Calculated properties

According to rev-vdW-DF2, the band of the bend of OH bonded to Si (2 modes per cell) at the reacting site after the step O-H* + Si(nPr)(OMe)3 → O-Si(nPr)(OMe)2* + MeOH on amorphous SiO2 with 4.1 OH per nm² (1.5 nm² cell) (remark: not checked against measurements; one small patch, and a learned potential made the glass; the product may have lower forms) has a per-cell infrared absorption intensity for light polarized normal to the surface of 42 km/mol. According to r2SCAN+rVV10, the band of the antisymmetric Si-Cl stretch of Cl bonded to Si (2 modes per cell) at the reacting site after the step Si-H* + SiCl4 → Si-SiCl3* + HCl on Si(100)-(2×1), with one H on each dimer atom (1.2 nm² cell) (remark: not checked against measurements; this method's intensities are noisy on Si and Ge, and weak ones by twofold or more; the product may have lower forms) has a per-cell infrared absorption intensity for light polarized normal to the surface of 10 km/mol. At the PBEsol level, the band of the antisymmetric deformation of CH3 bonded to N (4 modes per cell) at the reacting site after the step N-H* + SiMe3(NMe2) → N-SiMe2(NMe2)* + CH4 on β-Si3N4(0001) with surface densities of 6.0 nm⁻² for NH2 and 6.0 nm⁻² for NH (1.5 nm² surface cell) (remark: not checked against measurements; the product may have lower forms) shows a per-cell infrared absorption intensity for light polarized normal to the surface of 16 km/mol.